We ran GGA-PBEsol on gamma-Nb4N3 and found that its lattice constant a is 4.359 Å, its c is 8.582 Å, its mass density is 8.425 g/cc, its avg. NN distance rNN is 2.155 Å and its minimum atomic pair distance r_min is 2.145 Å. Experiment gives it a = 4.382, c = 8.632 Å (tetragonal ordered). Experiment gives NbN0.75 (alloy, γ, I4/mmm) a density of 8.32 g/cm³ (pycnometric).

When ordered K0.5Li0.5AuS [Amm2] is calculated with GGA-PBE (remark: doubtful: the cell's symmetry or starting geometry may have kept it from a lower structure), the lattice constant a is 6.453 Å, the unit-cell parameter b is 5.868 Å, the c is 8.436 Å, the mass density is 5.241 g/cc, the avg. NN distance rNN is 2.513 Å and the minimum atomic pair distance r_min is 2.326 Å.

We ran GGA-PBEsol on Ag_Ni in Ni1 Ru2 [P-3m1] (11.1% Ag) and found that its lattice constant a is 2.637 Å, its c is 6.365 Å, its average distance from the dopant site to its 12 nearest neighbors is 2.680 Å and its volume change per atom is 1.593 %.

We ran GGA-PBEsol on ordered Ba0.5Ca0.5WO4 [I-4] and found that its lattice constant a is 5.449 Å and its c is 11.87 Å.

When GaAlSbBi [Cm] is calculated with GGA-PBE, the lattice constant a is 7.750 Å, the unit-cell parameter b is 4.474 Å, the c is 7.759 Å, the mass density is 5.595 g/cc, the avg. NN distance rNN is 2.722 Å and the average nearest-neighbor distance around Bi (CN = 4) is 2.763 Å.

When Ge2 Si2 Ti1 W1 [C2] is calculated with r²SCAN, the lattice constant a is 4.758 Å, the unit-cell parameter b is 8.590 Å, the c is 4.906 Å, the mass density is 8.189 g/cc, the avg. NN distance rNN is 2.533 Å and the average nearest-neighbor distance around W (CN = 14) is 2.878 Å.

When In1 Tl1 [R-3m] is calculated with GGA-PBE, the lattice constant a is 3.476 Å and the c is 16.91 Å.

We ran GGA-PBEsol on Al_Si (site 3 of 6) in Ge5 Si6 Sn1 [P3m1] (16.7% Al) and found that its lattice constant a is 3.960 Å, its c is 20.02 Å, its average distance from the dopant site to its 4 nearest neighbors is 2.499 Å and its volume change per atom is 1.843 %.

We ran PBE+D3(BJ) on I substituting for Te in Mo2SSe2Te [P3m1] (under +1.5% of biaxial strain in the (0001) plane, 1 in 4) and found that its lattice constant a is 3.348 Å, its c is 12.71 Å and its volume change per atom is 0.038 %.

We ran r²SCAN on Sb_Si in orthorhombic magnesium silicon nitride [Pna21] (12.5% Sb) and found that its lattice constant a is 5.406 Å, its unit-cell parameter b is 6.451 Å, its c is 5.051 Å, its average distance from the dopant site to its 4 nearest neighbors is 2.063 Å and its volume change per atom is 4.068 %.

When Cl6 Cs2 In1 Li1 [P4/mmm] is calculated with GGA-PBEsol, the lattice constant a is 5.145 Å, the c is 10.58 Å, the mass density is 3.559 g/cc, the avg. NN distance rNN is 2.692 Å and the average nearest-neighbor distance around In (CN = 6) is 2.517 Å.

We ran r²SCAN on As_S in Cd3 S2 Se1 [P-3m1] (1 in 8) and found that its lattice constant a is 3.913 Å, its c is 9.667 Å, its average distance from the dopant site to its 6 nearest neighbors is 2.762 Å and its volume change per atom is 1.005 %.

When Se substituting for Te in Mo3InTe3 [P63/m] (16.7% Se) is calculated with GGA-PBE, the lattice constant a is 9.619 Å, the c is 4.588 Å, the average distance from the dopant site to its 4 nearest neighbors is 2.674 Å and the volume change per atom is -1.638 %.

We ran GGA-PBEsol on Al6 C1 N14 Sc9 [C2/m] and found that its lattice constant a is 10.18 Å, its unit-cell parameter b is 9.209 Å and its c is 7.472 Å.

When C_N (site 1 of 6) in Al1 As1 Ga3 N3 [P3m1] (16.7% C) is calculated with GGA-PBEsol, the lattice constant a is 3.324 Å, the c is 22.85 Å, the average distance from the dopant site to its 4 nearest neighbors is 1.994 Å and the volume change per atom is 0.481 %.

When CoPtNi [P3m1] is calculated with GGA-PBE, the lattice constant a is 2.659 Å, the c is 6.300 Å, the mass density is 13.47 g/cc, the avg. NN distance rNN is 2.522 Å and the minimum atomic pair distance r_min is 2.453 Å.

We ran r²SCAN on PbZnSSe [P63mc] and found that its lattice constant a is 3.934 Å, its c is 15.36 Å, its mass density is 6.190 g/cc, its avg. NN distance rNN is 2.522 Å and its minimum atomic pair distance r_min is 2.363 Å.

When ordered InP0.5As0.5 [Pm] is calculated with GGA-PBEsol, the lattice constant a is 7.332 Å, the unit-cell parameter b is 4.230 Å and the c is 10.36 Å.

When dinickel germanide [P63/mmc] is calculated with GGA-PBE, the lattice constant a is 4.031 Å, the c is 5.095 Å, the mass density is 8.802 g/cc, the avg. NN distance rNN is 2.401 Å and the minimum atomic pair distance r_min is 2.327 Å. When Ni2Ge (P63/mmc) is measured, a = 3.95, c = 5.04 Å (NiAs type, composition may deviate from nominal).

We ran GGA-PBEsol on C2 Pb1 Si1 [R3m] and found that its lattice constant a is 3.388 Å, its c is 16.87 Å, its mass density is 7.702 g/cc, its avg. NN distance rNN is 1.969 Å and its minimum atomic pair distance r_min is 1.837 Å.

When a nanosheet of diantimony triselenide is calculated with GGA-PBE, the lattice constant a is 4.037 Å, the unit-cell parameter b is 10.48 Å and the vertical height h between the lowest and highest atoms is 5.872 Å.

We ran r²SCAN on Ga substituting for B in Mo3B2 [P4/mbm] (1 in 12) and found that its lattice constant a is 6.073 Å, its c is 3.167 Å, its mean distance between the dopant and the closest atom is 2.136 Å and its volume change per atom is 2.820 %.

We ran GGA-PBE on NbSiC2 [P3m1] and found that its lattice constant a is 3.223 Å and its c is 16.48 Å.

We ran GGA-PBEsol on Fe2 Mg1 O3 [I4/mmm] and found that its lattice constant a is 2.970 Å, its c is 12.91 Å, its mass density is 5.365 g/cc, its avg. NN distance rNN is 2.093 Å and its minimum atomic pair distance r_min is 2.081 Å.